formula & symmetry & system & functional & remark & result & experiment \\
\hline
wurtz-stannite MgCu₂SiS₄ & - & As dopant on a Si site, substitution level 1/4 & GGA-PBEsol & - & substitution energy E_sub 2.59 eV & - \\
V₄ZnGeC₂ & P6̄m2, #187 & - & PET-OMAD-S (machine-learned potential) & - & single-crystal elastic constant C44 115.0 GPa; ν (Hill average) 0.259; vL (polycrystal) 6.679 km/s; transverse elastic wave velocity in the polycrystal 3.811 km/s; θD^el 558.0 K & - \\
FePt3Au2 & C2/m & - & SevenNet-l3i5 (machine-learned potential) & - & E_f 0.03 eV per atom & - \\
wurtzite-stannite Ag₂HgSnS₄ & - & Bi dopant on a Sn site, substitution level 1/4 & PET-OMat-S (machine-learned potential) & - & substitution energy E_sub 1.21 eV & - \\
(110)-oriented BaAsF surface & Cmcm, #63 & thickness t = 8.5 Å & GGA-PBEsol & doubtful & density of electronic states g(E) within roughly 0.2 eV on either side of the Fermi level 0.331 states/eV per atom & - \\
BaCa₃Pd & Pm3̄m, #221 & Cd dopant on a Pd site, substitution level 1/8 & HSE & doubtful & substitution energy E_sub 1.48 eV & - \\
(101̄0)-oriented Pb₃Sn₃S₂Se₄ surface & P3̄m1, #164 & thickness t = 3.6 Å & HSE & - & calculated band gap 1.26 eV & - \\
LiFeMoO₄Cl & P2₁/m, #11 & In dopant on a Fe site, substitution level 1/4 & HSE & doubtful & calculated largest energy gap near the Fermi level 1.667 eV & - \\
chalcopyrite MgSiAs₂ & I4̄2d, #122 & Re dopant on a Mg site, substitution level 1/16 & GGA-PBEsol & - & total magnetic moment per cell 1 μB; largest on-site spin moment 0.349 μB & - \\
LaNb2O6 & C2/m & (110) surface, 3.7 Å film & r²SCAN & - & density of electronic states g(E) within roughly 0.2 eV on either side of the Fermi level 0.469 states/eV per atom & - \\
(110)-oriented Mg₄AgIn₅ surface & P4/mmm, #123 & thickness t = 9.1 Å & GGA-PBEsol & doubtful & density of electronic states g(E) within roughly 0.2 eV on either side of the Fermi level 0.506 states/eV per atom & - \\
AlSiS₃ & P3̄1m, #162 & - & PET-OMAD-S+D3(BJ) (machine-learned potential) & - & average volume per atom 18.2 Å3/atom & - \\
Pd3In & P63/mmc & (0001) surface, 9.1 Å film & HSE & - & calculated band gap 0.00 eV & - \\
(100)-oriented MgPdGa surface & Pnma, #62 & thickness t = 8.7 Å & r²SCAN & - & density of electronic states g(E) within roughly 0.2 eV on either side of the Fermi level 0.437 states/eV per atom & - \\
zinc-blende InAs & F-43m & P substituting for As, 1 in 16 & mBJ & - & calculated largest energy gap near the Fermi level 0.623 eV; calculated E_gap (HOMO-LUMO) 0.623 eV & undoped InAs (zinc blende, F-43m): band gap 0.36 eV \\
chalcopyrite CdSnP2 & I-42d & - & PBEsol+D3 & - & E_f -0.12 eV per atom & formation enthalpy -89.8 kJ/mol \\
MgCd₄BeS₃Te₃ & Cm, #8 & - & HSE & - & median optical excitation energy 5.881 eV & - \\
YZnFeO₆ & P312, #149 & - & r²SCAN & - & E_f -1.67 eV per atom & - \\
(100)-oriented BaMnPF surface & P4/nmm, #129 & thickness t = 7.9 Å & r²SCAN+rVV10 & - & density of electronic states g(E) within roughly 0.2 eV on either side of the Fermi level 0.313 states/eV per atom; spin polarisation of the electronic states near the Fermi level 2.06 %; largest on-site spin moment 3.613 μB & - \\
La3Pt4Ge2 & C2/m & (110) surface, 8.0 Å film & MACE-MPA-0 (machine-learned potential) & - & surface energy 1.03 J m⁻² & - \\
In3Al2P5 & Cm & neutral In vacancy (site 2 of 3), 30-atom cell, from the pure elements & PET-OMat-S (machine-learned potential) & - & formation energy E_f 4.27 eV & - \\
Pb₃Sn₂SeTe₄ & Cm, #8 & As dopant on a Te site (site 2 of 4), substitution level 1/12 & GGA-PBEsol & - & substitution energy E_sub 0.99 eV & - \\
MgAg2TeSe4 & Imma & neutral Se-on-Ag antisite (site 1 of 2), 32-atom cell, from the pure elements & r²SCAN & doubtful & formation energy E_f 0.65 eV & - \\
Ru₆Pt₄CuNiAl₄ & I4/mmm, #139 & - & PET-OMat-S (machine-learned potential) & - & transverse elastic wave velocity in the polycrystal 2.958 km/s; θD^el 408.1 K & - \\